{"formula": "tetragonal Li₂NdZn₄", "sg": "I4/mmm", "xc": "r2SCAN+rVV10", "crystal elongation from the Wulff construction": 1, "flatness of the Wulff polyhedron": 1.028, "fractional area of the dominant set of symmetry-equivalent faces on the Wulff polyhedron [%]": 29, "area-averaged γ of the equilibrium crystal shape (ECS) [J/m²]": 1.15, "formation energy ΔE_f for a 5 nm crystallite [eV/atom]": -0.128, "degree of sphericity of the equilibrium crystal habit": 0.97}
{"formula": "MgCdS2", "sg": "I-42d", "xc": "r2SCAN+rVV10", "ΔE_f [eV/atom]": -1.2}
{"formula": "orthorhombic PtGeSb", "sg": "Pbca", "xc": "the study of doping limits (r2SCAN, against HSE06's band edges)", "depth of the n-type pinning level below the bottom of the conduction band [eV]": -0.15, "Fermi-level limit for hole doping, measured upward from the top of the valence band [eV]": -0.61}
{"formula": "orthorhombic TlSn₂Se₃", "sg": "Immm", "xc": "r2SCAN+rVV10", "density [g/cc]": 6.99, "E_hull (compound itself excluded from the hull) [meV atom⁻¹]": 49, "cohesive energy of the solid [eV/atom]": 3.33, "electronic DOS g(E_F) [per eV per atom]": 0.39}
{"formula": "orthorhombic CaLu₂O₄", "sg": "Cmcm", "xc": "hybrid DFT (HSE06)", "computed smallest direct band-gap energy E_g,dir [eV]": 4.97, "bandgap calculated with spin–orbit coupling (SOC) [eV]": 4.73}
{"formula": "Ti7Si(CO3)16", "sg": "P-1", "xc": "r2SCANh", "computed E_gap [eV]": 3.3}
{"formula": "tetragonal CdBeS₂ (110)", "sg": "I4̄2d", "xc": "band alignment in G0W0 (on r2SCAN's bands)", "IP (G0W0) [eV]": 7.42, "E_vac − E_CBM (G0W0, most stable face) [eV]": 3.43}
{"formula": "tetragonal PtSe", "sg": "P4₂/mmc", "xc": "hybrid DFT (HSE06)", "computed E_gap [eV]": 0.9}
{"formula": "rhombohedral TlHoTe₂", "sg": "R3̄m", "xc": "hybrid DFT (HSE06)", "remark": "without spin-orbit coupling", "N_v*K* for holes (HSE06)": 1.0, "smallest principal hole effective mass (HSE06) [m₀]": 0.14, "largest eigenvalue of the HSE06 hole effective mass tensor [m₀]": 0.26, "min[E_VB1(k) − E_VB2(k)] for the top two valence bands near the VBM (HSE06) [eV]": 1.03, "assured hole Fermi surface complexity factor (HSE06)": 1.0, "assured DOS mass m_d* for holes from HSE06 [m₀]": 0.20}
{"formula": "AlTaO4", "sg": "Pbcn", "case": "interstitial Ru", "xc": "r2SCAN, against HSE06's band edges", "deepest defect energy level (above the VBM or below the CBM, whichever is closer) [eV]": 1.71}
{"formula": "Lu8Bi7TaO32", "sg": "C2", "xc": "hybrid DFT (HSE06)", "net magnetization [Bohr magnetons per atom]": 0.0}
{"formula": "cubic V₆MnGa", "sg": "Pm3̄", "xc": "DFT (r2SCAN)", "bulk elastic modulus [GPa]": 167}
{"formula": "monoclinic CsDy(C₂O₄)(SO₄)·H₂O", "sg": "P2₁/c", "xc": "G0W0 with the Bethe-Salpeter equation (from r2SCAN)", "remark": "4f levels left out", "computed optical band gap (G0W0-BSE) [eV]": 4.29, "lowest direct excitonic transition energy from G₀W₀ and the Bethe–Salpeter equation [eV]": 4.30, "computed electron–hole binding energy counted in the optical gap E_opt [eV]": 3.02}
{"formula": "rhombohedral Sc₆MoO₁₂", "sg": "R3̄", "xc": "an optimally tuned hybrid with spin-orbit coupling", "computed E_gap [eV]": 4.3}
{"formula": "Ho2MgTiO6", "sg": "P21/c", "xc": "the study of doping limits (r2SCAN, against HSE06's band edges)", "depth of the n-type pinning level below the bottom of the conduction band [eV]": 0.31, "Fermi-level limit for hole doping, measured upward from the top of the valence band [eV]": 1.87}
{"formula": "Ti6In2O", "sg": "Fm-3m", "xc": "DFT (r2SCAN)", "volume [A^3/atom]": 16}
{"formula": "Bi3Te2Se", "sg": "P-3m1", "xc": "hybrid DFT (HSE06)", "computed E_gap [eV]": 0.0}
{"formula": "BiInSeS2", "sg": "Pnma", "xc": "hybrid DFT (HSE06)", "ΔE_f [eV/atom]": -0.5}
{"formula": "MnAl3", "sg": "I4/mmm", "case": "(112) surface", "xc": "PET-MAD", "adsorption energy of intact CH₄ from a machine-learned potential, with geometries optimized by the same potential [eV]": -0.10}
{"formula": "Mg3IrO6", "sg": "R-3", "xc": "r2SCANh", "net magnetization [Bohr magnetons per atom]": 0.0}
{"formula": "orthorhombic NbCo₂B₄", "sg": "Immm", "xc": "DFT (r2SCAN)", "remark": "another defect is cheaper", "formation energy of the most stable exchange antisite pair [eV]": 3.85}
{"formula": "monoclinic Mo₂RuP", "sg": "C2/m", "xc": "DFT (r2SCAN)", "net magnetization [Bohr magnetons per atom]": 0.0}
{"formula": "Mn2Al", "sg": "I4/mmm", "xc": "r2SCAN+rVV10", "maximum atomic magnetic moment μ_max [μ_B]": 3.07, "magnetization [T]": 0.00, "magnitude of the spin polarisation P at the Fermi energy [%]": 0.00, "FM stabilisation energy against the most favourable competing order [meV per magnetic atom]": -50}
{"formula": "tetragonal Y₃Si₆N₁₁", "sg": "P4bm", "xc": "the study of doping limits (r2SCAN, against HSE06's band edges)", "depth of the n-type pinning level below the bottom of the conduction band [eV]": 0.78, "Fermi-level limit for hole doping, measured upward from the top of the valence band [eV]": 1.14}